Simulation summary

Crystal	Space group	Case	Method	Remark	Result
Nb5BaO8	P4/m, tetragonal	+1.5% equibiaxial strain in (001)	r2SCAN+SOC	-	density of states within about 0.4 eV of the Fermi energy 0.170 states/eV per atom
mu-Co6Ta7	-	-0.5% equibiaxial strain in (0001)	r2SCAN	-	density of states within about 0.4 eV of the Fermi energy 0.977 states/eV per atom; strain energy E_s 1.069 meV per atom; average in-plane stress (tensile positive) -2.346 GPa
beta-Mn-type Al2Mo3C	-	+3% equibiaxial strain in (110)	r2SCAN	-	density of states within about 0.4 eV of the Fermi energy 0.608 states/eV per atom; strain energy E_s 24.64 meV per atom; average in-plane stress (tensile positive) 9.989 GPa
C4H9Sb7	P21/m, monoclinic	-	LDA	doubtful: the cells may differ in a second way, such as a distortion that only some of them made, so their differences needn't come from the stated change	density of states within about 0.4 eV of the Fermi energy 0.146 states/eV per atom
Ti5Al4	P63/mcm	-	r2SCAN+D3(BJ)-ATM	-	density of states within about 0.4 eV of the Fermi energy 0.760 states/eV per atom
Mo3TiSe6Te2	Imm2, orthorhombic	external pressure of 8 GPa	r2SCAN+D3(BJ)	-	density of states within about 0.4 eV of the Fermi energy 0.361 states/eV per atom
Ru2YbO4	P2/m, monoclinic	-	PBEsol	-	density of states within about 0.4 eV of the Fermi energy 0.627 states/eV per atom
ZnCuRhY3Mg3	P-62c, hexagonal	-	optB88-vdW	-	density of states within about 0.4 eV of the Fermi energy 0.728 states/eV per atom
Hf2Te	C2/m, monoclinic	(001)-plane biaxial strain: +3%, cell clamped out of plane	HSE06	-	density of states within about 0.4 eV of the Fermi energy 0.475 states/eV per atom; strain energy E_s 26.06 meV per atom; average in-plane stress (tensile positive) 5.376 GPa
NiCo5Ir	I4mm, tetragonal	-	PBEsol	-	density of states within about 0.4 eV of the Fermi energy 1.254 states/eV per atom; spin polarization around the Fermi energy -40.72 %; largest atomic spin magnetic moment 1.740 Bohr magnetons
Mn2SnSeS2	C2/m, monoclinic	using the SnPt2SeS2 cell parameters	r2SCAN	-	density of states within about 0.4 eV of the Fermi energy 0.239 states/eV per atom; spin polarization around the Fermi energy -27.31 %; largest atomic spin magnetic moment 4.446 Bohr magnetons
Co6LiZnGa4	I4/mmm	+1% biaxial strain in the (100) plane, other dimensions held	SG4	-	density of states within about 0.4 eV of the Fermi energy 0.931 states/eV per atom